r2SCAN+D4 run on C2F6 (1 0 0) surface in C2/m finished: E_surf = 0.07 J/m^2
DFT-r2SCAN run on K6MnS4 (potassium manganese sulfide) in P63mc, (10-10) surface plane finished: E_surf = 0.28 J/m^2
r2SCAN+rVV10 run on Fe-Pt compound FePt5 in Cmmm, (1 1 1) surface plane finished: E_surf = 2.47 J/m^2
DFT-r2SCAN run on Cu3NiCr8S16 (copper nickel chromium sulfide) in R3m, (11-26) surface plane finished: E_surf = 0.86 J/m^2
DFT-r2SCAN run on MnFeP2 in Pmc21, (011) surface finished: E_surf = 1.33 J/m^2
DFT-r2SCAN run on alpha-Rh2O3 (10-17) surface finished: E_surf = 1.90 J/m^2
DFT-r2SCAN run on Mg3BN3 (21-30) surface in P63/mmc finished: E_surf = 1.23 J/m^2
DFT-r2SCAN run on Fe4O5 (iron oxide) in Cmcm, (1 3 2) surface plane finished: E_surf = 1.07 J/m^2
r2SCAN+U run on Mg4VO5 in I4/m, (310) surface finished: E_surf = 1.15 J/m^2
DFT-r2SCAN run on MgCuAs in F-43m, (100) surface finished: E_surf = 0.87 J/m^2
DFT-r2SCAN run on Sc4SiN3 (10-11) surface in P63/mmc finished: E_surf = 1.69 J/m^2
r2SCAN+U run on MgFeCrO4 in Imma, (001) surface finished: E_surf = 1.39 J/m^2
DFT-r2SCAN run on Sc-Zn-Ga compound Sc3ZnGa2 in P-3m1, (11-20) surface plane finished: E_surf = 1.35 J/m^2
DFT-r2SCAN run on Ga2Si2O7 in P21/c, (100) surface finished: E_surf = 0.76 J/m^2
DFT-r2SCAN run on Co in Fm-3m, (331) surface finished: E_surf = 2.72 J/m^2; vs experiment: Co (Fm-3m): mean surface energy = 1.95 J/m² (solid at melting point)
DFT-r2SCAN run on TiReSi (titanium rhenium silicide) in P-62m, (10-11) surface plane finished: E_surf = 2.93 J/m^2
r2SCAN+rVV10 run on CdSbP in C2, (130) surface (remark: may be polar) finished: E_surf = 0.63 J/m^2
DFT-r2SCAN run on Ce-Pd-Sn compound CePd2Sn2 in P21/m, (1 0 3) surface plane finished: E_surf = 0.99 J/m^2
DFT-r2SCAN run on Mn3Se2S4 (1 0 0) surface in P21/c finished: E_surf = 0.32 J/m^2
DFT-r2SCAN run on Cs2LiBiF6 (cesium lithium bismuth fluoride) in Fm-3m, (3 3 1) surface plane finished: E_surf = 0.29 J/m^2
r2SCAN+rVV10 run on AgCu2SbTe4 (1 0 2) surface in I-42m finished: E_surf = 0.40 J/m^2
DFT-r2SCAN run on Fe-Co compound Fe3Co in P4/mmm, (1 1 2) surface plane finished: E_surf = 2.78 J/m^2
r2SCAN+rVV10 run on c-Na3PSe4 (1 1 0) surface finished: E_surf = 0.37 J/m^2
r2SCAN+rVV10 run on Hf2(CN2)N2 (01-11) surface in P-3m1 finished: E_surf = 1.22 J/m^2